When an Ag dopant on a Bi site (AgBi) in rhombohedral bismuth(III) telluride is calculated with DD-RSH-CAM, the nearest-neighbour Ag–Te distance, charge state -2 is 2.79 Å and the silver displacement from the lattice site in the -2 charge state is 0.82 Å.